DFT results

- monoclinic HfO2 [P21/c], defect pair of an oxygen vacancy and aluminum replacing hafnium (VO–AlHf), charge +2, spin 1/2, on the O site with 3 Hf at a mean 2.08 Å, about C1 symmetry, nucleus: Hf with 6 O at 2.02 to 2.18 Å, 2.13 Å from the atom with the most spin: PBEsol on HSE06 geometries (remark: the isotropic part lacks core polarization) isotropic component of the ¹⁷⁷Hf hyperfine tensor -18.4 MHz, ¹⁷⁷Hf dipolar HFC A_dip (A∥ = A_iso + 2A_dip) -0.55 MHz
- HfZrO4 [Pc], oxygen divacancy (VO–VO), polar orthorhombic phase, Hf and Zr in alternate (001) planes, charge -1, spin 1/2, on the O site with 2 Hf and 2 Zr at a mean 2.19 Å and the O site with 2 Hf and 2 Zr at a mean 2.19 Å, about C1 symmetry, nucleus: Hf with 7 O at 2.04 to 2.26 Å, 3.5 Å from the atom with the most spin: HSE06 hybrid DFT (remark: hardly checked against measurements for such a metal; this charge is never the stable one; the isotropic part lacks core polarization) isotropic component of the ¹⁷⁷Hf hyperfine tensor 11.2 MHz, ¹⁷⁷Hf dipolar HFC A_dip (A∥ = A_iso + 2A_dip) -0.44 MHz
- HfSiO4 [I41/amd], oxygen vacancy (VO), charge -1, spin 1/2, about Cs symmetry, nucleus: Hf with 7 O at 2.14 to 2.76 Å, with the most spin: DD-PBE0 on HSE06 geometries (remark: hardly checked against measurements for such a metal; this charge is never the stable one; the orbital term is left out, and may be large; the isotropic part lacks core polarization) isotropic component of the ¹⁷⁷Hf hyperfine tensor -52.4 MHz, ¹⁷⁷Hf dipolar HFC A_dip (A∥ = A_iso + 2A_dip) -9.24 MHz